{"formula": "cyclo[CH2CH2CH2CH2CHCH]* on Ru(0001)", "xc": "rev-vdW-DF2", "shortest C–Ru bond length between adsorbate and surface [angstrom]": 2.18, "shortest H–Ru bond length between adsorbate and surface [angstrom]": 1.86, "largest C-C bond length inside the adsorbate [angstrom]": 1.54, "internal C-H bond length of the adsorbate [angstrom]": 1.17}